[r2SCAN] Ca3NiGe3 (C2/m): ε″ (interband, 3 eV) = 11, ε″ (interband, 5 eV) = 6.5
[r2SCAN] MgMnP (P4/nmm): ε″ (interband, 3 eV) = 10, ε″ (interband, 5 eV) = 10
[r2SCAN+rVV10] BaBiPtSb (Cmcm): ε″ (interband, 3 eV) = 9.6, ε″ (interband, 5 eV) = 8.4
[r2SCAN] Mg7Sr3Zn4 (C2/m): ε″ (interband, 0.5 eV) = 113, ε″ (interband, 0.75 eV) = 68, ε″ (interband, 1 eV) = 43, ε″ (interband, 1.25 eV) = 32, ε″ (interband, 1.5 eV) = 21, ε″ (interband, 2 eV) = 11
[r2SCAN] Al3Cr4 (I4/mmm): ε″ (interband, 0.5 eV) = 5.2, ε″ (interband, 0.75 eV) = 15, ε″ (interband, 1 eV) = 16, ε″ (interband, 1.25 eV) = 23, ε″ (interband, 1.5 eV) = 28, ε″ (interband, 2 eV) = 27
[r2SCAN] NiPtZn2 (Pmmn): ε″ (interband, 0.5 eV) = 30, ε″ (interband, 0.75 eV) = 18, ε″ (interband, 1 eV) = 18, ε″ (interband, 1.25 eV) = 19, ε″ (interband, 1.5 eV) = 17, ε″ (interband, 2 eV) = 18
[r2SCAN] Mg8NiIn2 (Immm): ε″ (interband, 0.5 eV) = 62, ε″ (interband, 0.75 eV) = 28, ε″ (interband, 1 eV) = 23, ε″ (interband, 1.25 eV) = 41, ε″ (interband, 1.5 eV) = 45, ε″ (interband, 2 eV) = 33
[r2SCAN] titanium(II) sulfide (TiS) (P-6m2): ε″ (interband, 0.5 eV) = 22, ε″ (interband, 0.75 eV) = 20, ε″ (interband, 1 eV) = 21, ε″ (interband, 1.25 eV) = 28, ε″ (interband, 1.5 eV) = 25, ε″ (interband, 2 eV) = 17
[r2SCAN] AlCuTi2 (P4/mmm): ε″ (interband, 0.5 eV) = 60, ε″ (interband, 0.75 eV) = 37, ε″ (interband, 1 eV) = 26, ε″ (interband, 1.25 eV) = 20, ε″ (interband, 1.5 eV) = 17, ε″ (interband, 2 eV) = 15
[r2SCAN] AlIn4Sr5 (P4/mmm): ε″ (interband, 0.5 eV) = 15, ε″ (interband, 0.75 eV) = 13, ε″ (interband, 1 eV) = 13, ε″ (interband, 1.25 eV) = 18, ε″ (interband, 1.5 eV) = 17, ε″ (interband, 2 eV) = 9.5
[r2SCAN] Mg5Pd2Y (Immm): ε″ (interband, 3 eV) = 5.9, ε″ (interband, 5 eV) = 3.0
[r2SCAN] SrRuSn3 (I4mm): ε″ (interband, 3 eV) = 11, ε″ (interband, 5 eV) = 8.5
[r2SCAN] Cu2Mg4Sr (P42/mnm): ε″ (interband, 0.5 eV) = 88, ε″ (interband, 0.75 eV) = 66, ε″ (interband, 1 eV) = 45, ε″ (interband, 1.25 eV) = 31, ε″ (interband, 1.5 eV) = 23, ε″ (interband, 2 eV) = 14
[r2SCAN] BaMg2Ir2 (I4/mmm): ε″ (interband, 0.5 eV) = 40, ε″ (interband, 0.75 eV) = 35, ε″ (interband, 1 eV) = 27, ε″ (interband, 1.25 eV) = 19, ε″ (interband, 1.5 eV) = 17, ε″ (interband, 2 eV) = 24
[r2SCAN] CaZn12 (I4/mmm): ε″ (interband, 3 eV) = 13, ε″ (interband, 5 eV) = 3.5
[r2SCAN] Pd3PtZn (C2/c): ε″ (interband, 0.5 eV) = 106, ε″ (interband, 0.75 eV) = 76, ε″ (interband, 1 eV) = 53, ε″ (interband, 1.25 eV) = 46, ε″ (interband, 1.5 eV) = 38, ε″ (interband, 2 eV) = 22
[r2SCAN] InPd2Zr (P63/mmc): ε″ (interband, 0.5 eV) = 34, ε″ (interband, 0.75 eV) = 36, ε″ (interband, 1 eV) = 19, ε″ (interband, 1.25 eV) = 13, ε″ (interband, 1.5 eV) = 7.7, ε″ (interband, 2 eV) = 14
[r2SCAN+U] SrMo4O12 (Im-3m): ε″ (interband, 0.5 eV) = 3.9, ε″ (interband, 0.75 eV) = 0.99, ε″ (interband, 1 eV) = 0.36, ε″ (interband, 1.25 eV) = 0.16, ε″ (interband, 1.5 eV) = 0.08, ε″ (interband, 2 eV) = 0.04
[r2SCAN] Bi2PPd8 (Immm): ε″ (interband, 0.5 eV) = 49, ε″ (interband, 0.75 eV) = 41, ε″ (interband, 1 eV) = 33, ε″ (interband, 1.25 eV) = 29, ε″ (interband, 1.5 eV) = 27, ε″ (interband, 2 eV) = 18
[r2SCAN+rVV10] diindium selenide (In2Se) (I41/amd): ε″ (interband, 0.5 eV) = 31, ε″ (interband, 0.75 eV) = 20, ε″ (interband, 1 eV) = 17, ε″ (interband, 1.25 eV) = 20, ε″ (interband, 1.5 eV) = 26, ε″ (interband, 2 eV) = 23
[r2SCAN] BLa2Pd8 (Amm2): ε″ (interband, 3 eV) = 13, ε″ (interband, 5 eV) = 7.1
[r2SCAN] GeRh2Y2 (C2/c): ε″ (interband, 3 eV) = 14, ε″ (interband, 5 eV) = 8.3
[r2SCAN] Al12Au7Y2 (P-3): ε″ (interband, 0.5 eV) = 63, ε″ (interband, 0.75 eV) = 43, ε″ (interband, 1 eV) = 39, ε″ (interband, 1.25 eV) = 31, ε″ (interband, 1.5 eV) = 32, ε″ (interband, 2 eV) = 25
[r2SCAN] ScAgAuGa (F-43m): ε″ (interband, 3 eV) = 9.0, ε″ (interband, 5 eV) = 8.8